DFT results

transition-state theory on r2SCAN+rVV10 gives the reaction SiMe2(nOct)(NMe2) → SiMe2(nOct)* + NMe2* (SiMe2(nOct)(NMe2) = (dimethylamino)dimethyl(octyl)silane) on amorphous HfO2 surface with an OH density of 6.7 nm⁻² (surface cell area 2.39 nm², p = 10 Pa) (remark: this method missed its lab check on sticking probabilities; includes a rearrangement of the surface; one patch of a glass that a learned potential made; other bonds change too; the product can fall back, so it assumes a further step that takes 1 s; with estimated vibrations) a log10(net TOF / s⁻¹) at 150 °C, without competing reactions of -12.2, a log10(net TOF / s⁻¹) at 250 °C, without competing reactions of -10.6, a log10(net TOF / s⁻¹) at 350 °C, without competing reactions of -11.6 and a log10(net TOF / s⁻¹) at 450 °C, without competing reactions of -12.6. transition-state theory on optB88-vdW//r2SCAN+rVV10 gives the reaction Mo(cht)(CO)3 → Mo(cht)(CO)2* + CO* (Mo(cht)(CO)3 = tricarbonyl(cycloheptatriene)molybdenum) at a full inhibitor layer of pyridine (bound by pyridine → C5H4N* + ½ H2; 4.7 per nm²) on clean (110) surface of tungsten (surface cell area 1.48 nm², p = 10 Pa) (remark: not checked against measurements; a higher saddle may lie on the way; the inhibitors move aside, over an unknown barrier; with estimated vibrations) a log10(net TOF / s⁻¹) at 150 °C, without competing reactions of -31.8, a log10(net TOF / s⁻¹) at 250 °C, without competing reactions of -26.5 and a log10(net TOF / s⁻¹) at 350 °C, without competing reactions of -23.0. transition-state theory on rev-vdW-DF2//r2SCAN+rVV10 gives the reaction C4H9S* + H2 → Et2S + H* at a full inhibitor layer of diethyl sulfide (bound by Et2S → C4H9S* + ½ H2; 2.7 per nm²) on bare Cu(111) (1.48 nm² cell, gas at 10 Pa) (remark: r2SCAN+rVV10 missed its lab check on layers' densities and losses; other bonds change too) a log10(net TOF / s⁻¹) at 150 °C, without competing reactions of -3.9, a log10(net TOF / s⁻¹) at 250 °C, without competing reactions of -2.6, a log10(net TOF / s⁻¹) at 350 °C, without competing reactions of -1.7 and a log10(net TOF / s⁻¹) at 450 °C, without competing reactions of -1.0. transition-state theory on rev-vdW-DF2//r2SCAN+rVV10 gives the reaction HfCl4 → HfCl3* + Cl* at a full inhibitor layer of CF3C2H4SH (bound by CF3C2H4SH → C3H4SF3* + ½ H2; 5.7 per nm²), less one molecule per cell, on clean (0001) surface of ruthenium (surface cell area 1.57 nm², p = 10 Pa) (remark: not checked against measurements; from a constrained structure, not a true saddle; the inhibitors move aside, over an unknown barrier; the product can fall back, so it assumes a further step that takes 1 s; the reference layer relaxed to a lower form; the top may be a constrained point on the way into the layer; with estimated vibrations) a log10(net TOF / s⁻¹) at 150 °C, without competing reactions of -11.7, a log10(net TOF / s⁻¹) at 250 °C, without competing reactions of -10.4 and a log10(net TOF / s⁻¹) at 350 °C, without competing reactions of -10.8. transition-state theory on rev-vdW-DF2//r2SCAN+rVV10 predicts that the reaction O-H* + Y(MeCp)3 → O-Y(MeCp)2* + MeCpH (Y(MeCp)3 = tris(methylcyclopentadienyl)yttrium) at a full inhibitor layer of (dimethylamino)trimethylsilane (bound by SiMe3(NMe2) + H* → SiC3H9* + C2H7N; 2.8 per nm²), less one molecule per cell, on amorphous SiO2 with 4.1 OH per nm² (1.45 nm² cell, gas at 10 Pa) (remark: not checked against measurements; one patch of a glass that a learned potential made; the slab has a lower form; with estimated vibrations) has a log10(net TOF / s⁻¹) at 150 °C, without competing reactions of -4.3, a log10(net TOF / s⁻¹) at 250 °C, without competing reactions of -4.1 and a log10(net TOF / s⁻¹) at 350 °C, without competing reactions of -3.9. transition-state theory on rev-vdW-DF2//r2SCAN+rVV10 gives the reaction N-H* + Ru(dmpd)2 → N-Ru(dmpd)* + Hdmpd (Ru(dmpd)2 = bis(2,4-dimethylpentadienyl)ruthenium) on a-Si3N4 surface bearing 4.3 NH2 groups and 4.3 NH groups per nm² (surface cell area 1.16 nm², p = 10 Pa) (remark: this method missed its lab check on sticking probabilities; an upper limit; its edge-sharing tetrahedra may be unusually reactive; one patch of a glass that a learned potential made; the slab has a lower form) a log10(net TOF / s⁻¹) at 150 °C, without competing reactions of -6.4 and a log10(net TOF / s⁻¹) at 250 °C, without competing reactions of -5.6. transition-state theory on r2SCAN+rVV10 gives the reaction [C2H5O]* + Mo(CO)6 → [C2H5O]Mo(CO)5* + CO at a full inhibitor layer of ethanol (bound by EtOH → C2H5O* + ½ H2; 6.7 per nm²) on pristine TiN(100) (surface cell area 1.78 nm², p = 10 Pa) (remark: not checked against measurements; from a constrained structure, not a true saddle; its electronic state is in doubt; the final products' energy is unknown; with estimated vibrations) a log10(net TOF / s⁻¹) at 150 °C, without competing reactions of -47.0, a log10(net TOF / s⁻¹) at 250 °C, without competing reactions of -38.4 and a log10(net TOF / s⁻¹) at 350 °C, without competing reactions of -32.5. transition-state theory on optB88-vdW//r2SCAN+rVV10 gives the reaction [C6H6N]* + HfCl4 → Cl* + [C6H6N]HfCl3 at a full inhibitor layer of aniline (bound by aniline → C6H6N* + H*; 2.7 per nm²), less one molecule per cell, on bare amorphous Al2O3 (1.11 nm² cell, gas at 10 Pa) (remark: not checked against measurements; from a constrained structure, not a true saddle; one patch of a glass that a learned potential made; the products lie above the transition state; with estimated vibrations) a log10(net TOF / s⁻¹) at 150 °C, without competing reactions of -7.3, a log10(net TOF / s⁻¹) at 250 °C, without competing reactions of -3.2 and a log10(net TOF / s⁻¹) at 350 °C, without competing reactions of -0.7.